DFT results

Formula	Space group	System	Functional	Shortest P-W distance [Å]	Distance of P from the nearest ideal W site (a vacated one) [Å]
cubic tungsten (W)	Pm3̄n, no. 223	one phosphorus atom captured by a single vacancy, lowest-energy W site, P coordinated by 10 W	r2SCAN	2.45	0.50